DFT results

Hf2MoIr (space group Fm-3m, #225) by r2SCAN -> E_f -0.64 eV per atom
Tl6Si2O7 (space group P-3, #147) by r2SCAN -> E_f -1.71 eV per atom
Pd4Cu5Sb (space group P-1, #2) by r2SCAN -> E_f -0.17 eV per atom
Ca2BeN2 (space group C2/m) by r2SCAN -> E_f -1.11 eV per atom
KRh2As2 (space group I4/mmm, #139) by r2SCAN+rVV10 -> E_f -0.69 eV per atom
LaHfRh (space group P4/nmm, #129) by r2SCAN -> E_f -0.65 eV per atom
Na2Ca2TeO6 (space group C2/m, #12) by r2SCAN -> E_f -2.20 eV per atom
calcium-ferrite-type CaCo2O4 by r2SCAN -> E_f -1.91 eV per atom
CdMnSn2O6 (space group R3) by r2SCAN -> E_f -1.76 eV per atom
chalcopyrite MgGeAs2 by r2SCANh -> E_f -0.37 eV per atom
Ca5Ir6O18 (space group Im-3, #204) by r2SCAN -> E_f -1.55 eV per atom
Rb2PdF6 (space group Fm-3m, #225) by r2SCAN+rVV10 -> E_f -2.37 eV per atom
SrCoF5 (space group P2_1/c, #14) by r2SCAN -> E_f -3.08 eV per atom
ordered In0.2Ga0.8Sb (space group Imm2, #44) by r2SCAN+rVV10 -> E_f -0.20 eV per atom
Sr3N2 (space group Ia-3, #206) by r2SCAN+rVV10 -> E_f -0.71 eV per atom; vs experiment: Sr3N2 (phase not stated): formation enthalpy -93.4 kcal/mol (298 K)
Ca3IrSi3 (space group Cmcm, #63) by r2SCAN -> E_f -0.69 eV per atom
Ba2Ti6O13 (space group C2/m, #12) by r2SCAN+U -> E_f -3.35 eV per atom
orthorhombic BaCl2 (space group Pnma) by optB86b-vdW -> E_f -2.84 eV per atom; vs experiment: formation enthalpy -858.6 kJ/mol
rhombohedral perovskite BiAlO3 by r2SCAN -> E_f -2.27 eV per atom
ordered BeTe0.75Se0.25 (space group I-42m, #121) by HSE06 -> E_f -0.59 eV per atom
MgCd2S3 (space group Cmc2_1, #36) by r2SCANh -> E_f -1.12 eV per atom
Cs4In2S5 (space group P-1, #2) by r2SCAN+rVV10 -> E_f -1.28 eV per atom
Ba2NiGa (space group R3m, #160) by r2SCAN+rVV10 -> E_f -0.24 eV per atom
Ga4SnSb2Se (space group I-4, #82) by r2SCAN+rVV10 -> E_f -0.21 eV per atom
AuNb2Se6 (space group C2/m) by r2SCAN+rVV10 -> E_f -0.69 eV per atom
PrRu2SiC (space group Cmcm, #63) by r2SCAN -> E_f -0.62 eV per atom
Dy12Ge5S28 (space group P1, #1) by HSE06 -> E_f -1.66 eV per atom
GeMoO4 (space group Cmmm, #65) by HSE06 -> E_f -1.77 eV per atom
ScTiN2 (space group R-3m, #166) by r2SCAN -> E_f -2.07 eV per atom
Mg2InTaO6 (space group R3, #146) by r2SCAN+rVV10 -> E_f -2.81 eV per atom
LiSnI3 (space group R-3, #148) by HSE06 -> E_f -0.83 eV per atom
LaY2OsSi2 (space group Pnma, #62) by r2SCAN -> E_f -0.65 eV per atom